First-principles data

GaIn2N3 (gallium indium nitride) in Cmcm by PBEsol → volume 13.5 Å³/atom
TiVS2Te2 in P3m1 by PBE+D3(BJ) → formation energy -0.79 eV/atom
GdY2Ge4 (gadolinium yttrium germanide) in Cmcm by PBE+U → formation energy -0.79 eV/atom
Ru2PtPdSi4 (ruthenium platinum palladium silicide) in Pm by PBE → formation energy -0.64 eV/atom